DFT results

When Fe2PtNi (space group Pmmm) is calculated with EAM (force field) (remark: without LO-TO splitting), the ω_max(Γ) is 280 cm-1.

When Sc2Al2SiO8 (space group Cm) is calculated with DFT (PBE), the mass density is 3.431 g/cc, the mean nearest-neighbour distance is 1.847 Å, the cell parameter a is 12.56 Å, the cell parameter along the b axis is 3.012 Å, the cell parameter along the c axis is 9.530 Å and the β angle of the conventional unit cell is 126.4 °.

We ran DFT (PBE) on MnS2 (space group Pa-3) and found that its density of states within about 0.4 eV of the Fermi energy is 0.574 states/eV per atom, its spin polarisation near the Fermi level is -95.15 % and its maximum spin magnetic moment on a single atom is 1.066 μB. In the lab, MnS2 (pyrite, Pa-3) shows an ordered moment of 5 μB (for Mn).

When the SnF2(001) surface (space group P41212) (thickness t = 10.6 Å) is calculated with DFT-LDA (remark: doubtful: it includes the strain energy of another functional's geometry), the surface formation energy is 0.36 J/m^2.

When FeCoP (space group Pnma) is calculated with r2SCAN meta-GGA, the density of states within about 0.4 eV of the Fermi energy is 0.395 states/eV per atom, the spin polarisation near the Fermi level is -29.12 % and the maximum spin magnetic moment on a single atom is 2.048 μB.

We ran PBE+D4 on the InAl2AsSb2(010) surface (space group Cm) (thickness t = 8.7 Å) and found that its calculated minimum direct band gap is 1.114 eV.

When the GaBAs2(11-20) surface (space group R3m) (thickness t = 7.4 Å) is calculated with DFT (PBEsol), the surface formation energy is 0.57 J/m^2.

When Zn substituting for Ga (next to 1 As and 3 Sb) in Ga5P2AsSb2 (space group R3m) (6.67% Zn) is calculated with DFT (PBEsol), the cell parameter a is 4.038 Å, the cell parameter along the c axis is 50.29 Å, the average nearest-neighbor distance at the 4-coordinate dopant site is 2.504 Å and the ΔV/V (per-atom volumes) is -0.825 %.

When the (110) surface of TiFe (space group Pm-3m) (8.2 Å film) is calculated with WC, the WF is 4.58 eV.

We ran DFT (PBEsol) on the Li2AuGa(110) surface (space group F-43m) (thickness t = 8.7 Å) and found that its surface formation energy is 0.91 J/m^2.

We ran DFT (PBEsol) on a two-dimensional crystal of NbMoS4 (space group Cm) (3-layer slab) and found that its calculated E_g is 0.00 eV.

We ran DFT (PBE) on the ilmenite-type MnNiO3(0001) surface (space group R-3) (thickness t = 13.7 Å) (remark: not the ground state; doubtful) and found that its magnetization M is 0.73 μ_B/atom.